Computed values

| formula | space group | case | theory | remark | result |
|---|---|---|---|---|---|
| WTi3O8 | Cmmm | neutral Ti vacancy (site 1 of 2), 24-atom cell, from the pure elements | DFT (PBE) | - | formation energy 4.56 eV |
| Au3In | Pmmn | Ga substituting for In, 25% Ga | DFT (PBE) | doubtful | density of states within about 0.4 eV of the Fermi level 0.323 states/eV per atom |
| monoclinic Te2Se (100) | C2 | film thickness 10.8 Å | DFT (PBEsol) | - | electron affinity 4.16 eV |
| antiperovskite trisodium oxybromide | - | tellurium-on-bromine substitution, 1/8 substitution | DFT (PBE) | - | net spin moment of the cell 0.998 μB; largest spin moment on one atom 0.138 μB |